Calculated properties

Compound  Case  Method  Remark  Result
CCHCHCCCHCC(a) → CCHCHCCCHC(a) + C(a) on the iridium (211) surface  -  optB88-vdW//rev-vdW-DF2  the same calculation in rev-vdW-DF2 missed its lab check  intrinsic activation energy of the surface step, from the adsorbed reactant 1.35 eV
t-zirconium dioxide  B<sub>Zr</sub>  DD-RSH-CAM  a further charge may be stable; this method missed its lab check  highest stable charge q 3 e; lowest stable defect charge state -1 e